crystal	symmetry	system	functional	net magnetic moment [μB per atom]
CoCu$_4$Ni	P4/mmm	-	r²SCAN	0.30
CoPt$_8$	I4/mmm	at p = 15 GPa	PBEsol+SOC	0.40
CeHg$_2$Sr	P4/mmm	-	DFT-LDA	0.24
Fe$_5$Hf	Cmmm	-	GGA-PBEsol	1.63